Simulation summary

[r²SCAN+rVV10] α-cristobalite SiO2(101) with 4.9 single silanols per nm², band of the torsion of OH bonded to Ge (mixed with the Ge-O stretch of OH bonded to Ge; the higher in wavenumber of 2 such; one mode per cell) at the reacting site after the step Ge-O-H* + Hf(NMe2)4 → Ge-O-Hf(NMe2)3* + HNMe2 (earlier: GeCl4 binds at O-H and loses Cl as HCl, then H2O replaces the grafted group's Cl with OH, releasing HCl (three times)), 1.6 nm² cell (remark: the product may have lower forms): participation of the named motion in the band = 56 %